First-principles data

Within PBEsol on HSE06 geometries, Se_{O} in α-quartz silicon dioxide (charge +1, spin 1/2, about C1 symmetry, nucleus: Se with 2 Si at 2.28 to 2.30 Å, part of the defect and with the most spin) (remark: the isotropic part lacks core polarization; in a test radical the isotropic part was over 25% off the all-electron value) is found to have an isotropic ⁷⁷Se hyperfine coupling a of -34.2 MHz and an axial ⁷⁷Se hyperfine coupling b (A∥ = a + 2b) of 391 MHz.

Within r2SCAN+rVV10, the etch step *RuF3 + *F → RuF4(g) (the Ru is an adatom, and takes F from the terrace) on F-covered Ru(0001) (4.0 F atoms per nm² on the terrace) (1.01 nm² cell) (remark: not checked against measurements; a higher saddle may lie on the way; the open-shell product is less sure) is found to have an overall barrier (largest rise from any state to a later one, desorption included) of 4.46 eV.

a Si dangling bond (backed by two O and one Ge) with added OH near the interface of SiO2 on Ge(001) (1.1 Å into the amorphous SiO2 from interface 2) was studied in r2SCAN (remark: one site in one model; shallow levels aren't counted; a lower structure may be missing), where its stable charge across the gap of Ge equals 0.00 e.

O_{i} in alpha-aluminium oxide (charge -2, C2 symmetry) was studied in PBEsol at r2SCAN's lattice, where its mean distance from O to 3 Al neighbours (for the defect's O, 80-site cell, one k-point) equals 1.880 Å.

gaseous In(OSiMe3)3 was studied in PBE0-D3(BJ), where its dipole moment equals 0.01 D, its HOMO energy equals -7.84 eV, its calculated HOMO-LUMO gap equals 6.03 eV, its zero-point energy equals 904.8 kJ/mol, its standard entropy at 298 K equals 783 J/(mol K) and its harmonic wavenumber of the strongest infrared band equals 923 cm-1.

NiAs-type nickel bismuthide was studied in PBEsol + Boltzmann transport with electron-phonon scattering (remark: the same calculation in r2SCAN missed its lab check on Hall coefficients for a constant mean free path), where its ordinary weak-field Hall coefficient at 295 K (negative if electron-like) (field along a) equals -0.723 ×10⁻¹⁰ m³/C, its ordinary weak-field Hall coefficient at 295 K (negative if electron-like) (field along c) equals -1.53 ×10⁻¹⁰ m³/C, its ordinary weak-field Hall coefficient at 295 K (negative if electron-like) (averaged over directions) equals -0.992 ×10⁻¹⁰ m³/C and its phonon-limited Hall mobility at 295 K (from the means over directions) equals 11 cm²/(V s).

PdBaSi3 (I4mm, No. 107) (r2SCAN structure) was studied in r2SCAN with spin–orbit coupling + Boltzmann transport with a constant relaxation time (remark: the same calculation in r2SCAN missed its lab check on Hall coefficients for a constant mean free path), where its ordinary weak-field Hall coefficient at 295 K (negative if electron-like) (field along a) equals 2.12 ×10⁻¹⁰ m³/C, its ordinary weak-field Hall coefficient at 295 K (negative if electron-like) (field along c) equals 2.89 ×10⁻¹⁰ m³/C and its ordinary weak-field Hall coefficient at 295 K (negative if electron-like) (averaged over directions) equals 2.37 ×10⁻¹⁰ m³/C.

Within r2SCAN, O interstitial near the SiO2/Si3N4 interface (1.9 Å into the amorphous SiO2 from interface 1, bonded to 2 Si at charge +2, bonded to 2 Si at charge -2, Fermi level at the VBM of amorphous Si3N4, against O2 molecules) (remark: one site in one model; includes a wider rearrangement of the stack; not checked against measurements) is found to have a formation energy (charge -2) of 2.29 eV.

gaseous AlMe2(NH3) (name: amminedimethylaluminium) was studied in binary-encounter-Bethe (BEB) theory on Hartree-Fock orbitals with an ωB97M-V threshold (remark: not checked against measurements), where its electron-impact ionization rate coefficient (Maxwellian electrons, kT = 2 eV) equals 2.2e-15 m³/s, its electron-impact ionization rate coefficient (Maxwellian electrons, kT = 3 eV) equals 8.6e-15 m³/s, its electron-impact ionization rate coefficient (Maxwellian electrons, kT = 5 eV) equals 3.2e-14 m³/s and its electron-impact ionization rate coefficient (Maxwellian electrons, kT = 10 eV) equals 1.2e-13 m³/s.

A C atom (in C8H20HfN2; bonded to 3 H and C; one of 4 alike) of the adsorbed product of the step O-H* + O-Hf(NEt2)3* → (O)2Hf(NEt2)2* + HNEt2 (earlier: Hf(NEt2)4 binds at O-H and loses NEt2 as HNEt2) on OH-terminated m-HfO2(-111) (terminal OH: 2.3 nm⁻², bridging OH: 2.3 nm⁻²) (coverage 0.76 per nm²) was studied in PBEsol ΔSCF on r2SCAN+rVV10 geometries (remark: not checked against measurements; the product may have lower forms), where its core-level C 1s binding-energy shift (relative to C bonded to 3 H and C in gaseous Hf(NEt2)4) equals -0.16 eV.

Within B2GP-PLYP-D3(BJ)//ωB97X-D3(BJ), dissociative electron attachment to gas-phase CoBr(CO)2 yielding Co(CO)2⁻ + Br (remark: not checked against measurements; a ground state's spin is unsure) is found to have a thermochemical threshold energy at 0 K of 2.92 eV.

Within r2SCAN+rVV10//rev-vdW-DF2, formation of cyclo[CCH(O)CH2CH2CCHCH2CH2]* and H* from cyclo[CCH(O)CH2CH2CHCHCH2CH2]* on the Ir(111) facet (remark: the same calculation in rev-vdW-DF2 missed its lab check) is found to have an activation barrier from the adsorbed reactant of 0.03 eV.